GFN1-xTB (tight binding) run on Pd8Cu in I4/mmm finished: elastic constant C44 = 34.23 GPa, Poisson's ratio (Hill average) = 0.422, longitudinal speed of sound in a polycrystal = 3.967 km/s, transverse speed of sound in a polycrystal = 1.458 km/s, elastic Debye temperature = 197.7 K
PET-OMAD-S (machine-learned potential) run on ordered LaSe₀.₈S₀.₂ in I4/mmm finished: elastic constant C44 = 3.75 GPa, Poisson's ratio (Hill average) = 0.392
PET-OMat-S (machine-learned potential) run on YCrCo₆ in P4/mmm finished: elastic constant C44 = 77.76 GPa, Poisson's ratio (Hill average) = 0.279, longitudinal speed of sound in a polycrystal = 4.962 km/s, transverse speed of sound in a polycrystal = 2.748 km/s, elastic Debye temperature = 394.0 K
GGA-PBEsol run on Ag₈Ga in I4/mmm, in the unit cell of Ag₈Pb finished: elastic constant C44 = 31.35 GPa, Poisson's ratio (Hill average) = 0.374, longitudinal speed of sound in a polycrystal = 3.261 km/s, transverse speed of sound in a polycrystal = 1.465 km/s, elastic Debye temperature = 188.6 K
MACE-MPA-0 (machine-learned potential) run on TiFe₂Sn in P4/mmm finished: elastic constant C44 = 97.67 GPa, Poisson's ratio (Hill average) = 0.272, longitudinal speed of sound in a polycrystal = 5.372 km/s, transverse speed of sound in a polycrystal = 3.007 km/s, elastic Debye temperature = 412.1 K
MACE-MPA-0 (machine-learned potential) run on NiInGaTe₄ in I4̄ finished: elastic constant C44 = 15.47 GPa, Poisson's ratio (Hill average) = 0.310, longitudinal speed of sound in a polycrystal = 2.869 km/s, transverse speed of sound in a polycrystal = 1.504 km/s, elastic Debye temperature = 159.2 K
MACE-MPA-0 (machine-learned potential) run on CaMg6Lu in P-6m2 finished: elastic constant C44 = 15.89 GPa, Poisson's ratio (Hill average) = 0.349, longitudinal speed of sound in a polycrystal = 4.204 km/s, transverse speed of sound in a polycrystal = 2.025 km/s, elastic Debye temperature = 230.6 K
MACE-MPA-0 (machine-learned potential) run on K2CdGeO4 in I-4 finished: elastic constant C44 = 27.50 GPa, Poisson's ratio (Hill average) = 0.354, longitudinal speed of sound in a polycrystal = 4.194 km/s, transverse speed of sound in a polycrystal = 1.992 km/s, elastic Debye temperature = 255.7 K
MACE-MPA-0 (machine-learned potential) run on SrCu₃O₄ in P4/mmm finished: elastic constant C44 = 12.00 GPa, Poisson's ratio (Hill average) = 0.310
SevenNet-l3i5 (machine-learned potential) run on Ni₂Al in I4/mmm finished: elastic constant C44 = 106.8 GPa, Poisson's ratio (Hill average) = 0.368
DFT-LDA run on L12 Ni₃Ge in Pm3̄m finished: elastic constant C44 = 125.8 GPa, Poisson's ratio (Hill average) = 0.312, longitudinal speed of sound in a polycrystal = 6.280 km/s, transverse speed of sound in a polycrystal = 3.281 km/s, elastic Debye temperature = 497.7 K [measured: C44 103 GPa (L12)]
MACE-MPA-0 (machine-learned potential) run on LaLuPBi in R3m finished: elastic constant C44 = 53.61 GPa, Poisson's ratio (Hill average) = 0.278, longitudinal speed of sound in a polycrystal = 3.751 km/s, transverse speed of sound in a polycrystal = 2.079 km/s, elastic Debye temperature = 226.1 K
optB88-vdW run on CuPo in F-43m finished: elastic constant C44 = 6.87 GPa, Poisson's ratio (Hill average) = 0.459, longitudinal speed of sound in a polycrystal = 2.572 km/s, transverse speed of sound in a polycrystal = 0.706 km/s, elastic Debye temperature = 77.56 K
SevenNet-0+D3(BJ) (machine-learned potential) run on Cd₃Zn₅S₆Te₂ in P3m1 finished: elastic constant C44 = 9.73 GPa, Poisson's ratio (Hill average) = 0.393, longitudinal speed of sound in a polycrystal = 4.067 km/s, transverse speed of sound in a polycrystal = 1.711 km/s, elastic Debye temperature = 200.7 K
PET-OMat-S (machine-learned potential) run on LaIr₂AsSi in I4mm finished: elastic constant C44 = 69.30 GPa, Poisson's ratio (Hill average) = 0.261, longitudinal speed of sound in a polycrystal = 4.512 km/s, transverse speed of sound in a polycrystal = 2.567 km/s, elastic Debye temperature = 322.5 K
r2SCAN meta-GGA run on L12 Cu₃Al finished: elastic constant C44 = 99.55 GPa, Poisson's ratio (Hill average) = 0.351, longitudinal speed of sound in a polycrystal = 5.335 km/s, transverse speed of sound in a polycrystal = 2.554 km/s, elastic Debye temperature = 372.4 K
PET-OMat-S (machine-learned potential) run on Ta4CoW5 in P4/mmm finished: elastic constant C44 = 66.42 GPa, Poisson's ratio (Hill average) = 0.367, longitudinal speed of sound in a polycrystal = 4.404 km/s, transverse speed of sound in a polycrystal = 2.016 km/s, elastic Debye temperature = 266.2 K
SevenNet-0 (machine-learned potential) run on Y₂AuPd₃ in P4mm finished: elastic constant C44 = 19.38 GPa, Poisson's ratio (Hill average) = 0.403, longitudinal speed of sound in a polycrystal = 3.650 km/s, transverse speed of sound in a polycrystal = 1.469 km/s, elastic Debye temperature = 182.6 K
MACE-MPA-0 (machine-learned potential) run on MnNi₅Cu₂ in I4/mmm finished: elastic constant C44 = 114.4 GPa, Poisson's ratio (Hill average) = 0.292, longitudinal speed of sound in a polycrystal = 5.625 km/s, transverse speed of sound in a polycrystal = 3.048 km/s, elastic Debye temperature = 449.2 K
MACE-MPA-0 (machine-learned potential) run on LaRhH₆ in R3̄m finished: elastic constant C44 = 23.70 GPa, Poisson's ratio (Hill average) = 0.284, longitudinal speed of sound in a polycrystal = 4.607 km/s, transverse speed of sound in a polycrystal = 2.530 km/s, elastic Debye temperature = 397.2 K
PET-MAD-S 1.6 (machine-learned potential) run on LiTaTe₂ in P6₃/mmc finished: elastic constant C44 = 32.93 GPa, Poisson's ratio (Hill average) = 0.227, longitudinal speed of sound in a polycrystal = 3.511 km/s, transverse speed of sound in a polycrystal = 2.086 km/s, elastic Debye temperature = 242.7 K
PET-OMAD-S (machine-learned potential) run on Cs₂CuAuI₆ in I4/mmm finished: elastic constant C44 = 3.52 GPa, Poisson's ratio (Hill average) = 0.280, longitudinal speed of sound in a polycrystal = 1.938 km/s, transverse speed of sound in a polycrystal = 1.071 km/s, elastic Debye temperature = 105.3 K
MACE-MPA-0 (machine-learned potential) run on cobalt monoboride (CoB) in I4₁/amd finished: elastic constant C44 = 174.3 GPa, Poisson's ratio (Hill average) = 0.298, longitudinal speed of sound in a polycrystal = 7.649 km/s, transverse speed of sound in a polycrystal = 4.103 km/s, elastic Debye temperature = 686.2 K [measured: CoB (Pnma): Debye temperature 696 K (calorimetric, low-temperature specific heat)]
SevenNet-l3i5 (machine-learned potential) run on MgZn₂Se₃ in I4̄m2 finished: elastic constant C44 = 24.44 GPa, Poisson's ratio (Hill average) = 0.344, longitudinal speed of sound in a polycrystal = 4.118 km/s, transverse speed of sound in a polycrystal = 2.007 km/s, elastic Debye temperature = 230.3 K